When a pair made of a lanthanum substitutional on hafnium and a lanthanum substitutional on zirconium in ordered Hf0.5Zr0.5O2 (space group Pc) (polar orthorhombic phase, Hf and Zr in alternate (001) planes, charge 0, atom: O with 1 Hf at 2.06 Å, 1 Zr at 2.06 Å and 2 La at 2.42 to 2.43 Å, 2.4 Å from the defect) is calculated with HSE06 ΔSCF on r2SCAN geometries (remark: such values missed their lab check), the core-level O 1s binding-energy shift (relative to the same site in the perfect crystal) is -0.49 eV and the core-level O 1s binding-energy shift (relative to the mean over O's sites in the perfect crystal) is -0.25 eV. When an O atom (bonded to 1 In and 3 Zn; 3.18 Å from the defect) at interstitial H (charge -1; as a hydroxyl; nearest metals Zn at 2.4 Å, In at 2.8 Å, In at 2.9 Å, In at 3.0 Å and In at 3.1 Å) in amorphous In-Zn-O with In:Zn = 2:1 is calculated with HSE06 on r2SCAN geometries (remark: such values missed their lab check; a learned potential made the glass; metals trap two of the electrons, and in HSE06 such forms are almost never as stable as charge +1), the quadrupole coupling C_Q of ¹⁷O is 2.11 MHz.